## hexagonal WMoS₄ in P6̄m2
HSE06+SOC results
intrinsic a-axis conductivity normalised by the relaxation time τ at 900 K: 0.0026 ×10¹⁸ per Ω m s

## monoclinic Cu₂Ga₂TeS₃ in C2
r²SCAN results
rms atomic displacement of copper per Cartesian direction at 0 K: 0.052 Å
rms atomic displacement of gallium per Cartesian direction at 0 K: 0.043 Å
rms atomic displacement of tellurium per Cartesian direction at 0 K: 0.037 Å
rms atomic displacement of sulfur per Cartesian direction at 0 K: 0.049 Å

## triclinic KYHP₃O₁₀ in P1̄, CB electrons
r²SCAN+SOC results
300 K Seebeck coefficient when doped to 1e+18 carriers per cubic centimeter: -415 μV K⁻¹
300 K Seebeck coefficient when doped to 1e+19 carriers per cubic centimeter: -223 μV K⁻¹
300 K Seebeck coefficient when doped to 1e+20 carriers per cubic centimeter: -75 μV K⁻¹

## monoclinic YSc₃S₆ in P2₁/m, temperature: 600 K
r²SCAN results
median velocity of phonons carrying heat along the best-conducting direction: 2.2 km s⁻¹
median τ of heat-carrying phonons along the κ_max direction: 1.8 ps

## hexagonal YbHg₃ in P6₃/mmc
r²SCAN results
maximum phonon wavenumber: 104 cm^-1
average phonon wavenumber: 59 cm^-1
TD derived from the average phonon frequency: 112 K
width of the widest forbidden frequency range between phonon bands: 0 cm^-1
zero-point energy: 10.9 meV per atom
specific heat cv at 298 K: 0.128 J/g·K

## trigonal MoSeS in P3̄m1
r²SCAN+rVV10 results
average vibrational frequency of the molybdenum atoms: 239 cm^-1
average vibrational frequency of the selenium atoms: 193 cm^-1
average vibrational frequency of the sulfur atoms: 313 cm^-1

## orthorhombic BaCuScTe₃ in Cmcm, hole transport
HSE06+SOC results
300 K Seebeck coefficient when doped to 1e+18 carriers per cubic centimeter: 342 μV K⁻¹
300 K Seebeck coefficient when doped to 1e+19 carriers per cubic centimeter: 162 μV K⁻¹
300 K Seebeck coefficient when doped to 1e+20 carriers per cubic centimeter: 64 μV K⁻¹

## orthorhombic BaAgScSe₃ in Cmcm
r²SCAN+rVV10 results
u_rms(Sc) along a at 298 K: 0.101 Å
√⟨u_b²⟩ of Sc at 298 K: 0.108 Å
r.m.s. amplitude of thermal vibration of Sc along the c-axis at T = 298 K: 0.099 Å
u_rms(Se) along a at 298 K: 0.100 Å
√⟨u_b²⟩ of Se at 298 K: 0.101 Å
r.m.s. amplitude of thermal vibration of Se along the c-axis at T = 298 K: 0.097 Å

## orthorhombic Rb₂Li₁₄Pb₃O₁₄ in Immm, temperature: 300 K
r²SCAN results
phonon thermal conductivity in the a direction inside one 100 nm grain: 1.9 W/mK
intragrain lattice thermal conductivity along b for a grain size of 100 nm: 1.8 W/mK
κL along c in a single 100 nm grain: 1.5 W/mK

## orthorhombic CoPS in Pbca, temperature: 300 K
r²SCAN results
cubic anharmonic force as a percentage of the harmonic force at classical thermal displacements: 11
four-phonon percentage of the total scattering rate of heat-carrying phonons: 3
percent of lattice heat conduction due to interband phonon tunneling: 1

## hexagonal LuTa₇O₁₉ in P6̄c2, temperature: 300 K
r²SCAN results
median mean free path of heat-carrying phonons: 3.9 nm
κ-weighted median phonon speed: 2.5 km s⁻¹
median lifetime of heat-carrying phonons: 1.8 ps

## monoclinic Zn₄SiS₆ in Cc
r²SCAN results
ωLO,max: 604 cm^-1

## Ba2Nb2O7 in Cmc21
r²SCAN results
remark: signs depend on the cell's orientation
piezoelectric constant e15: -5.48 C/m2
piezoelectric constant e24: -0.68 C/m2
piezoelectric constant e31: -0.23 C/m2
piezoelectric constant e32: -1.39 C/m2
piezoelectric constant e33: -3.89 C/m2

## monoclinic ZnBeS₂ in Cm
r²SCAN results
slope of ω(P) for the highest-energy phonon: 8.0 cm-1/GPa
mode Grüneisen parameter γ(ω_max): 1.24
minimum phonon Gruneisen parameter with a low-frequency cutoff of 50 cm-1: -0.7
bulk modulus of elasticity: 87 GPa

## Zr9O2N4 in P-3c1
r²SCAN results
r.m.s. band velocity at the Fermi level: 0.34 ×10⁶ m/s
Allen–Dynes logarithmically averaged phonon energy: 26 meV
Allen–Dynes root-mean-square phonon frequency ω2: 33 meV
product λ⟨ω²⟩ of electron-phonon coupling strength and mean-square phonon energy: 470 meV²
phonon energy at which the cumulative electron-phonon coupling λ(ω) reaches half its total: 23 meV
high-energy cut-off of the phonon spectrum: 70 meV

## monoclinic NiP₂O₆ in C2/c
r²SCAN+U results
dNN(P–O): 1.46 Å
dNN(Ni–O): 2.00 Å

## monoclinic CoNbO₄ in C2/m, temperature: 600 K
r²SCAN+U results
50% thermal conductivity accumulation frequency at 100 nm grain size: 119 cm^-1
90% thermal conductivity accumulation frequency at 100 nm grain size: 347 cm^-1

## orthorhombic TiNbP in Pnma
r²SCAN results
electrical resistivity along the a axis at 300 K: 36 micro-ohm cm
ρb(300 K): 40 micro-ohm cm
c-axis resistivity at 300 K: 31 micro-ohm cm

## monoclinic CaSc₂Se₄ in P2/m, temperature: 600 K
r²SCAN+rVV10 results
lattice contribution to the thermal conductivity parallel to a: 3.2 W/mK
lattice thermal conductivity along [010]: 3.8 W/mK
LTC along the c-axis: 2.1 W/mK

## rhombohedral CoGaV₃Se₈ in R3m
r²SCAN results
average vibrational frequency of the cobalt atoms: 176 cm^-1
average vibrational frequency of the gallium atoms: 177 cm^-1
average vibrational frequency of the vanadium atoms: 231 cm^-1
average vibrational frequency of the selenium atoms: 157 cm^-1

## KMgAsO4·6H2O in Pmn21
r²SCAN+rVV10 results
remark: has imaginary modes
most negative phonon frequency: -467 cm^-1
maximum phonon wavenumber: 3793 cm^-1
highest long-wavelength LO phonon frequency ωLO: 3793 cm^-1

## FeSi2 in Fm-3m
r²SCAN results
remark: has imaginary modes
most negative phonon frequency: -57 cm^-1
maximum phonon wavenumber: 375 cm^-1

## orthorhombic Dy₃GaO₆ in Cmc2₁
r²SCAN results
Frohlich constant for electrons: 1.78
binding energy of the electron polaron: 121 meV
e⁻ polaron eff. mass: 0.63 m_0
Fröhlich coupling constant α for holes: 4.55
hole polaron binding energy: 321 meV
⟨ħω_LO⟩: 66 meV

## monoclinic SrAl₄O₇ in C2/c, CB electrons
r²SCAN+SOC results
900 K Seebeck coefficient when doped to 1e+18 carriers per cubic centimeter: -530 μV K⁻¹
900 K Seebeck coefficient when doped to 1e+19 carriers per cubic centimeter: -334 μV K⁻¹
900 K Seebeck coefficient when doped to 1e+20 carriers per cubic centimeter: -152 μV K⁻¹

## BiRhO3 in Pnma
r²SCAN results
average self-force constant of Bi: 164 N/m
average self-force constant of Rh: 406 N/m
average self-force constant of O: 164 N/m

## monoclinic LaY₃S₆ in P2₁/m, temperature: 300 K
r²SCAN results
50% thermal conductivity accumulation frequency at 100 nm grain size: 65 cm^-1
90% thermal conductivity accumulation frequency at 100 nm grain size: 140 cm^-1

## monoclinic AlTa(PO₄)₂(SO₄) in Cc
r²SCAN results
cohesive energy with SOC: 5.70 eV atom⁻¹

## tetragonal Zn₂SnO₄ in P4₁22
r²SCAN results
F_vib(50 K): 63 meV per atom
F_vib(100 K): 61 meV per atom
F_vib(200 K): 52 meV per atom
F_vib(298 K): 35 meV per atom
F_vib(600 K): -54 meV per atom
F_vib(1000 K): -228 meV per atom

## trigonal W₂MoTe₂Se₄ in P3m1
r²SCAN+rVV10 results
energy above the convex hull: 40 meV per atom
atomization energy per atom: 4.76 eV atom⁻¹
density ρ: 8.34 g/cm3
formation energy with SOC: -0.452 eV atom⁻¹

## hexagonal Ca₂IrAl₃ in P6₃/mmc
r²SCAN results
superconducting transition temperature for μ* = 0.10: 1.1 K
superconducting transition temperature for μ* = 0.16: 0.16 K

## DyPdSb in P63mc
HSE06 results
Sa (undoped, 300 K): 0 μV K⁻¹
Sa (undoped, 600 K): 11 μV K⁻¹
Sa (undoped, 900 K): 20 μV K⁻¹
Sc (undoped, 300 K): -65 μV K⁻¹
Sc (undoped, 600 K): -71 μV K⁻¹
Sc (undoped, 900 K): -70 μV K⁻¹

## monoclinic BiCdO₂Cl in P2₁/m
r²SCAN+rVV10 and r²SCAN results
⟨ħω_LO⟩: 40 meV